1. elementary step RuF5* → RuF4* + F* on CO-covered Ru(0001) with 7.9 preadsorbed CO per nm², slab area 1.02 × 10⁻¹⁴ cm² per cell: rev-vdW-DF2 breaking Ru-F bond distance at the TS 2.58 Å, absolute value of the transition-state imaginary frequency, frozen slab 76 cm^-1, q$_{Bader}$(ads) at the TS -1.50 e, zero-point energy correction to the forward activation energy -0.04 eV